Computed values

crystal & symmetry & method & result \\
\hline
ordered VSe1.5S0.5 & Pm & r2SCAN+rVV10 & field gradient Vzz (S) -2.18 ×10²¹ V/m²; field gradient's asymmetry (S) 0.09; quadrupole coupling size (S) 3.65 MHz; highest NQR line (S) 1.83 MHz \\
Ca3Pt7Al2 & R-3m & r²SCAN & mean interband ε2 from 800 to 2500 nm 51 \\
La4Mg3Co & P4/mmm & r²SCAN & volume 29 Å³ per atom \\
Np3(SH)S5 & Cmc21 & r²SCAN & net magnetic moment 1.0 μB per atom \\
CaCeY2N4 & P2/m & r²SCAN & nearest neighbours (Ce–N) 2.37 Å; nearest neighbours (Y–N) 2.39 Å; nearest neighbours (Ca–N) 2.49 Å \\
SrAlSi & P-6m2 & r²SCAN & reflectance (450 nm) 40 %; reflectance (550 nm) 38 %; reflectance (633 nm) 29 %; reflectance (650 nm) 27 % \\
HfTiB3 & Cmcm & r²SCAN & states at the Fermi level per eV per atom of its element (Hf 5d) 0.26; states at the Fermi level per eV per atom of its element (Ti 3d) 0.73; states at the Fermi level per eV per atom of its element (B 2p) 0.061 \\
La2NiIrGe4 & Amm2 & r²SCAN & absorption of a small sphere in water (400 to 700 nm) 17 μm²/μm³; absorption of a small sphere in water (700 to 1350 nm) 7.2 μm²/μm³ \\
LaRuC2 & Cmcm & r²SCAN & elastic constant (C44) 41.9 GPa; elastic constant (C55) 109 GPa; elastic constant (C66) 62.1 GPa \\
Ca2ScRh7P3 & I-4m2 & r²SCAN & states at the Fermi level per eV per atom of its element (Ca 3d) 0.18; states at the Fermi level per eV per atom of its element (Sc 3d) 0.34; states at the Fermi level per eV per atom of its element (Rh 4d) 0.58; states at the Fermi level per eV per atom of its element (P 3p) 0.31 \\
Cu3NbTe2Se2 & Cmm2 & HSE & calculated least direct gap 2.12 eV; calculated band gap with spin-orbit coupling 1.52 eV; calculated least direct gap with spin-orbit coupling 2.11 eV \\
PtSn3S8 & R-3m & r2SCAN+rVV10 & hole mass (in the ab plane) 1.8 m_e; hole mass (along c) 0.76 m_e \\
ScPtGaAl & Cmc21 & r²SCAN & interband ε2 (0.5 eV) 43; interband ε2 (0.75 eV) 29; interband ε2 (1 eV) 25; interband ε2 (1.25 eV) 23; interband ε2 (1.5 eV) 29; interband ε2 (2 eV) 20 \\
Rb2NaBiBr6 & P21/c & r2SCAN+rVV10 & electrons per atom (filled shells, Rb 4p) 6.0; band centre from the valence band top (filled shells, Rb 4p) -9.08 eV; electrons per atom (filled shells, Bi 6s) 2.0; band centre from the valence band top (filled shells, Bi 6s) -9.11 eV; electrons per atom (filled shells, Bi 6p) 2.0; electrons per atom (filled shells, Br 4p) 5.6 \\
Ca2PdPt3Sn4 & P-4m2 & r²SCAN & unscreened plasma energy of free electrons 4.79 eV; least unscreened plasma energy over polarisations 3.25 eV; lowest plasmon 12.23 eV; plasmonic quality −ε1/ε2 at 633 nm 0.89; sunlight absorbed by an opaque piece 34 %; daylight through a 10 nm film 40 % \\
Ba2RuRhGa6 & Immm & r²SCAN & electrons per atom (filled shells, Ga 4s) 1.3; band centre from the Fermi level (filled shells, Ga 4s) -6.60 eV; electrons per atom (filled shells, Ga 4p) 2.1; band centre from the Fermi level (filled shells, Ga 4p) -3.04 eV \\